Calculated properties

At the r2SCAN meta-GGA level, a Ga atom (bonded to 4 O and 1 H; to 4 O without the defect; 1.99 Å from the defect) at an O vacancy holding one H (charge -1; as H on metal; the missing O was bonded to 1 Ga and 3 Zn; nearest metals Zn at 2.0 Å, Ga at 2.0 Å, In at 2.1 Å, Zn at 2.8 Å and Ga at 2.9 Å) in amorphous InGaZnO4 generated with a cooling rate of 3 K/ps (remark: not checked against measurements; a learned potential made the glass; metals trap two of the electrons, and in HSE06 such forms are almost never as stable as charge +1; without the cell's charged background, about 0.2 eV higher per unit of positive charge; with the core hole its sign may differ) shows an initial-state chemical shift of the Ga 1s binding energy from its mean in the defect-free film of -0.03 eV and a change in the atom's initial-state Ga 1s binding energy on introducing the defect of -0.17 eV.